Computed values

- Li–Tc pair (neutral atoms, isolated), lowest state found, referenced to the free atoms: scalar-relativistic Hartree-Fock (remark: not checked against measurements) interaction energy at a separation of 0.35 Å 803.4 eV, interaction energy at a separation of 0.4 Å 569.7 eV, interaction energy at a separation of 0.45 Å 411.3 eV, interaction energy at a separation of 0.5 Å 302.8 eV, interaction energy at a separation of 0.6 Å 173.9 eV, interaction energy at a separation of 0.7 Å 106.3 eV
- Al–Xe pair (neutral atoms, isolated), lowest state found, referenced to the free atoms: scalar-relativistic PBE0 (remark: not checked against measurements) interaction energy at a separation of 2 Å 4.749 eV, interaction energy at a separation of 2.2 Å 2.444 eV, interaction energy at a separation of 2.4 Å 1.246 eV, interaction energy at a separation of 2.6 Å 0.614 eV, interaction energy at a separation of 2.8 Å 0.280 eV, interaction energy at a separation of 3 Å 0.106 eV